Formula, Symmetry, Theory, Result
AlB12H12, P-1, r²SCAN+rVV10, energy above hull 0.0 meV/atom; cohesive energy 4.43 eV/atom; density 1.24 g/cm³
MgZr4Pd5, P4/mmm, DFT-r2SCAN, reflectance (450 nm) 31 %; reflectance (550 nm) 51 %; reflectance (633 nm) 67 %; reflectance (650 nm) 69 %
Fr2PdH4, P42/mnm, r²SCAN+rVV10, mean Bader basin volume (Fr) 44.2 Å³; mean Bader basin volume (Pd) 26.8 Å³; mean Bader basin volume (H) 11.2 Å³
K5AuO2, Cmcm, r²SCAN+rVV10, mean Bader basin volume (K) 23.4 Å³; mean Bader basin volume (Au) 52.4 Å³; mean Bader basin volume (O) 23.0 Å³